{"compound": "interstitial H in amorphous In2O3 (in cells of 150 atoms)", "method": "HSE06 + transition-state theory with r²SCAN prefactors", "remark": "a learned potential made the glass; the activation energy is too high, to judge by measurements on In-Ga-Zn oxides", "standard deviation over samples of the activation energy of the defect's diffusivity at charge +1, 100 to 400 °C [eV]": 0.14}
{"compound": "H_i defect in amorphous In-Ga-Mg oxide, cation ratio In:Ga:Mg = 1:1:1", "method": "HISS + transition-state theory with r²SCAN prefactors", "remark": "a learned potential made the glass; the activation energy is too high, to judge by measurements on In-Ga-Zn oxides", "standard deviation over samples of the activation energy of the defect's diffusivity at charge +1, 100 to 400 °C [eV]": 0.35}